When C$_{4}$MnNSe$_{5}$ (C2/c, no. 15) is calculated with rVV10, the ΔE$_{f}$ is 0.83 eV per atom.

We ran r²SCAN+rVV10 on W3Pt2Ni (P4/mmm) and found that its ΔE$_{f}$ is -0.09 eV per atom.

We ran SCAN+rVV10 on LaAg$_{6}$Si$_{2}$ (P4/mmm, no. 123) and found that its ΔE$_{f}$ is -0.25 eV per atom.

When BaMg$_{2}$AgSi (I4mm, no. 107) is calculated with r2SCAN, the ΔE$_{f}$ is -0.32 eV per atom.

We ran r2SCAN on CoPd$_{7}$Si$_{2}$ (I4/mmm, no. 139) (remark: doubtful) and found that its ΔE$_{f}$ is -0.42 eV per atom.

When HfNi$_{3}$Si$_{4}$ (Pm, no. 6) is calculated with HSE06 (remark: doubtful: it includes the strain energy of another functional's geometry), the ΔE$_{f}$ is -0.44 eV per atom.

We ran PBEsol on Hf$_{3}$Zr$_{3}$FeSb$_{2}$ (P$\bar{6}$2m, no. 189) and found that its ΔE$_{f}$ is -0.57 eV per atom.

When HoGa$_{2}$ (Fd$\bar{3}$m, no. 227) is calculated with MACE-MPA-0 (machine-learned potential), the ΔE$_{f}$ is -0.56 eV per atom.

When In$_{3}$Al$_{3}$PSb$_{5}$ (Pmm2, no. 25) is calculated with LDA (remark: doubtful: it includes the strain energy of another functional's geometry), the ΔE$_{f}$ is 0.04 eV per atom.

We ran PBEsol on Cu$_{2}$SiSe$_{2}$S (Cmc2$_{1}$, no. 36) and found that its ΔE$_{f}$ is -0.34 eV per atom.

We ran PET-OMat-S (machine-learned potential) on Rh$_{4}$Ni$_{3}$ (Cm, no. 8) and found that its ΔE$_{f}$ is 0.04 eV per atom.

When In$_{2}$SnSe$_{3}$ (P2$_{1}$/m, no. 11) is calculated with PBEsol (remark: doubtful: it includes the strain energy of another functional's geometry), the ΔE$_{f}$ is -0.42 eV per atom.

When Mg$_{2}$La$_{3}$AlO$_{8}$ (Amm2, no. 38) is calculated with LAK (remark: doubtful: it includes the strain energy of another functional's geometry), the ΔE$_{f}$ is -3.13 eV per atom.

We ran RPA@PBEsol on TiRh2Al (Fm-3m) (remark: doubtful: it includes the strain energy of another functional's geometry) and found that its ΔE$_{f}$ is -0.99 eV per atom.

We ran PET-OMAD-S (machine-learned potential) on Ti$_{4}$C$_{3}$Bi (R$\bar{3}$m, no. 166) and found that its ΔE$_{f}$ is -0.79 eV per atom.

When LaErCu2Si2 (P-3m1) is calculated with r2SCAN, the ΔE$_{f}$ is -0.71 eV per atom.

We ran HSE06 on IrPtCuAl$_{3}$ (Pmm2, no. 25) (remark: doubtful: it includes the strain energy of another functional's geometry) and found that its ΔE$_{f}$ is -0.26 eV per atom.

When Fe3MnPtNi7 (Pmmm) is calculated with r2SCAN, the ΔE$_{f}$ is -0.18 eV per atom.

We ran MACE-MPA-0 (machine-learned potential) on YSc$_{2}$ZnN (P4/mmm, no. 123) and found that its ΔE$_{f}$ is -0.92 eV per atom.

When Mg$_{3}$Pt$_{2}$Cd$_{2}$ (R$\bar{3}$m, no. 166) is calculated with rSCAN (remark: doubtful: it includes the strain energy of another functional's geometry), the ΔE$_{f}$ is -0.52 eV per atom.

We ran LDA on HfTi3Si4 (Pmmm) (remark: doubtful: it includes the strain energy of another functional's geometry) and found that its ΔE$_{f}$ is -0.57 eV per atom.

When CuZnHgBS$_{4}$ (I$\bar{4}$, no. 82) is calculated with r2SCAN, the ΔE$_{f}$ is -0.51 eV per atom.

We ran vdW-DF2 on Ru$_{3}$NiSi$_{4}$ (R3, no. 146) (remark: doubtful: it includes the strain energy of another functional's geometry) and found that its ΔE$_{f}$ is -0.17 eV per atom.

When SrGeOSe$_{2}$ (P2$_{1}$2$_{1}$2$_{1}$, no. 19) is calculated with PBEsol, the ΔE$_{f}$ is -1.46 eV per atom.